Calculated properties

We ran r2SCAN ΔSCF on C at the Al position adjacent to F at the O position in α-aluminum(III) oxide (charge +2, atom: F with 3 Al at 1.85 to 2.13 Å, part of the defect) (remark: such values missed their lab check, which had only other elements) and found that its F 1s BE shift referenced to the fluorine-on-oxygen defect with charge +1 is -0.09 eV, its F 1s initial-state CLS vs. F_O (q = +1) is -0.30 eV and its final-state screening term in ΔEB(F 1s) relative to F_O(q = +1) is 0.21 eV.

We ran r2SCAN ΔSCF on r2SCAN+rVV10 geometries on an F atom (in C2F3O2; bonded to C; one of 3 alike) of the adsorbed product of the step OH* + CF3COOH → O2CCF3* + H2O on a-SiO2 with OH coverage of 4.1 nm⁻² (coverage 0.69 per nm²) (remark: not checked against measurements; one small patch, and a learned potential made the glass; the surface is metastable, as it has a lower form; the product may have lower forms) and found that its ΔEB(F 1s) relative to C-bonded F in CF3COOH gas is -0.55 eV, its initial-state contribution to the fluorine 1s chemical shift from fluorine bonded to carbon in CF3COOH vapour is 0.07 eV and its final-state relaxation contribution to the F 1s chemical shift from fluorine bonded to carbon in the free CF3COOH molecule is -0.62 eV.

When an F atom (bonded to Ru of the surface; one of 3 alike) of reacted ClF3 (split into Cl (on Ru) and 3 × F (on Ru)) on O-precovered Ru(0001) (0.25 ML, hcp sites, 2×2) (coverage 0.99 per nm²) is calculated with PBEsol ΔSCF on r2SCAN+rVV10 geometries (remark: not checked against measurements; other products may be lower), the shift in fluorine 1s binding energy, referred to the vacuum level by adding the adsorbate-free surface's work function, from the average for nonequivalent Cl-bonded F atoms in ClF3 vapor is -5.69 eV.

When an F atom (in F4Mo; bonded to Mo, and to W of the surface; one of 3 alike) of reacted MoF6 (split into F4Mo (on W) and 2 × F (on W)) on pristine tungsten (110) substrate (coverage 0.88 per nm²) is calculated with RPBE ΔSCF on r2SCAN+rVV10 geometries (remark: not checked against measurements; other products may be lower), the ΔBE(F 1s) vs. F bonded to Mo in MoF6(g) (adsorbate-free surface work function Φ added) is -3.69 eV.